{"formula": "La6Pd9Au3Si2Sb10", "sg": "P1", "case": "middle pair", "xc": "DFT (PBEsol)", "density of states within about 0.4 eV of the Fermi level [states/eV per atom]": 0.363}
{"formula": "Fr2KAlCl6 (110)", "sg": "Fm-3m, cubic", "case": "11.2 Å slab", "xc": "DFT (PBEsol)", "surface energy [J/m²]": 0.2}
{"formula": "CaScPt2Al", "sg": "I-4m2, tetragonal", "case": "neutral Al-on-Ca antisite (Al_Ca), 25-atom supercell", "xc": "DFT (PBEsol)", "density of states within about 0.4 eV of the Fermi level [states/eV per atom]": 0.531}
{"formula": "HfCoAl", "sg": "P-62m, hexagonal", "xc": "DFT (r2SCAN)", "lattice constant a [Å]": 6.829, "lattice constant c [Å]": 3.380, "density [g/cm³]": 9.651, "mean distance to the nearest neighbour [Å]": 2.536, "shortest distance between two atoms [Å]": 2.402}
{"formula": "La3Au8Al3", "sg": "P-1, triclinic", "xc": "DFT (r2SCAN)", "density of states within about 0.4 eV of the Fermi level [states/eV per atom]": 0.483}
{"formula": "BiIO4", "sg": "Pca21, orthorhombic", "case": "H substituting for O (H_O) (site 2 of 4), substitution level 1/16", "xc": "r²SCAN+rVV10", "substitution energy [eV]": 3.3}
{"formula": "fluorite NpO2 (110)", "case": "9.4 Å slab", "xc": "hybrid DFT (HSE06)", "remark": "doubtful: it includes the strain energy of another functional's geometry", "surface energy [J/m²]": 1.2}
{"formula": "In2AsSb", "sg": "P4/nmm, tetragonal", "xc": "DFT (PBEsol)", "volume [Å³ per atom]": 25}
{"formula": "Ti2CoAl3", "sg": "P63/mmc, hexagonal", "xc": "DFT (r2SCAN)", "density of states within about 0.4 eV of the Fermi level [states/eV per atom]": 0.614, "spin polarisation near the Fermi level [%]": 6.35, "largest spin moment on one atom [μB]": 0.771}
{"formula": "MgMnCu2S4", "sg": "I-42m", "case": "(100) surface, 8.0 Å film", "xc": "hybrid DFT (HSE06)", "electron affinity [eV]": 4.9}
{"formula": "LaSnSe (100)", "sg": "I4/mmm, tetragonal", "case": "6.3 Å slab", "xc": "hybrid DFT (HSE06)", "density of states within about 0.2 eV of the Fermi level [states/eV per atom]": 0.407}
{"formula": "Mo2GaC", "sg": "R3m", "case": "Mn substituting for Mo (site 1 of 2), 25% Mn", "xc": "PBEsol+DMFT", "largest lasting moment of a d shell in the paramagnet [μB]": 1.497, "largest instantaneous moment of a d shell [μB]": 2.347}
{"formula": "LaBiAl2O6", "sg": "R32, rhombohedral", "case": "Pb substituting for Bi (Pb_Bi), substitution level 1/4", "xc": "DFT (r2SCAN)", "lattice constant a [Å]": 5.365, "lattice constant c [Å]": 13.06, "mean distance from the doped site to its 3 nearest neighbours [Å]": 2.384, "change in volume per atom [%]": 0.220}
{"formula": "CaGa4O7", "sg": "C2/c", "case": "Pd substituting for Ga (site 1 of 2), 12.5% Pd", "xc": "DFT (PBEsol)", "computed gap between filled and empty levels [eV]": 0.677}
{"formula": "MgCd2ZnS4 (11-20)", "sg": "R3m, rhombohedral", "case": "8.0 Å slab", "xc": "DFT (r2SCAN)", "computed band gap [eV]": 2.6}
{"formula": "MgGa6Al", "sg": "P4/mmm", "case": "neutral Mg vacancy, 32-atom cell, from the pure elements", "xc": "PET-OMat-S (machine-learned potential)", "formation energy [eV]": 0.6}